First-principles data

We ran r2SCAN+D3(BJ)-ATM on Pd4Cu3Sn2 [C2/m] (+2% biaxial strain in the (100) plane) and found that its volume is 15 Å³ per atom.